First-principles data

1. KSb5S8 (space group Pc, No. 7), r2SCAN+rVV10 optimized structure: r²SCAN0 computed minimum direct band gap 3.02 eV [experiment: optical gap 1.82 eV (crystalline)]
2. AgTe (space group Pnma, No. 62): BEEF-vdW computed minimum direct band gap 0.45 eV [experiment: band gap 0.73 eV (orthorhombic)]